First-principles data

According to r2SCAN+rVV10, Pbcn HfO₂ with 12.5% Mo on the cation sublattice and 6.25% of the cation sites left vacant for charge compensation (stress-free, one quasi-random Hf26Mo4O64 cell) (remark: not checked against measurements) has an energy relative to the polar orthorhombic Pca2_1 phase of 11.8 meV per formula unit.